Computed values

Q: What does DFT-LDA give for a freestanding sheet of AgBr4Sb (space group P2/m, No. 10) (number of layers: 1)?
A: The EA is 4.91 eV.

Task: estimate the HSE06@PBE result for the (010) surface of Ge5Si (space group Imm2, No. 44) (H-capped slab of thickness 6.0 Å).
Answer: EA 3.22 eV